According to HSE06 ΔSCF on r2SCAN+rVV10 geometries, a C atom (in C2H4O; bonded to 3 H and C) of reacted MeCHO (inserted into a surface Si-O bond) on amorphous SiO2 with 4.1 F atoms/nm² (coverage = 0.69/nm2) (remark: not checked against measurements; one small patch, and a learned potential made the glass; the surface is metastable, as it has a lower form; other products may be lower) has a core-level C 1s binding-energy shift (relative to C bonded to 3 H and C in gaseous MeCHO) of -0.85 eV.